Calculated properties

Re3S6Te2Ti (P3m1) was studied in GGA-PBEsol, where its density of states within about 0.4 eV of the Fermi level equals 0.649 states/eV per atom and its largest spin moment on one atom equals 0.000 μB.
Cl4CsK2Tl (P2/m) was studied in HSE (remark: without LO-TO splitting), where its top optical phonon equals 150 cm-1.
Within HSE, Na2PtS2 (Cmc2_1) is found to have a computed band gap of 2.27 eV.
Within GGA-PBEsol, Cu2IrZn (I4/mmm) is found to have an elastic Debye temperature of 298.3 K.
Within HSE, Hg2MgPbS4 (I-42m) is found to have an energy of formation of -0.58 eV/atom.
Within CAM-B3LYP, FLaTe (R-3m) is found to have a computed smallest direct gap of 5.010 eV.
Within GGA-PBEsol, tetragonal rutile O2Sn (ε_biax = +1.5% in the (100) plane) is found to have a lowest optical phonon at the zone centre (negative if imaginary) of 110.4 cm⁻¹.
PbZrO3 (R-3) was studied in GGA-PBEsol, where its mean electronic relative permittivity equals 5.326, its long-wavelength refractive index (mean over directions) equals 2.308 and its birefringence (extraordinary less ordinary index) equals -0.106. In experiments on PbZrO3 (Pbam), the electronic permittivity is 4.8 and the refractive index is 2.2 (at 589 nm, greatest principal value).